Computed values

| Compound | Symmetry | Method | Remark | Energy of mixing from NaBiS2 and NaBiO2 in the I41/amd structure [meV/atom] |
|---|---|---|---|---|
| NaBiSO | I4₁md, #109 | PBE+D3(BJ) | doubtful: it includes the strain energy of another functional's geometry | 119.8 |